Simulation summary

compound, symmetry, system, method, remark, result
Hf2TiSe6, P-3m1, -, LDA, doubtful: it includes the strain energy of another functional's geometry, formation energy per atom -1.24 eV/atom
rhombohedral Ti2Zr2CN3, "R-3m, no. 166", +1.5% (0001) biaxial strain, TPSS, -, calculated energy band gap 0.00 eV